Simulation summary

α-cristobalite SiO<sub>2</sub>(101) surface with 4.9 single silanol groups/nm², reaction O-SiH2(NHtBu)* + HCOOH → O-SiH2(O2CH)* + tBuNH2 (co-reactant's ligand exchange; following O-H* + SiH2(NHtBu)2 → O-SiH2(NHtBu)* + tBuNH2; the grafted Si is bonded to one O of the surface), in-plane supercell area of 1.63 nm² | r2SCAN+rVV10 | length of the new Si-O bond in the product 1.69 Å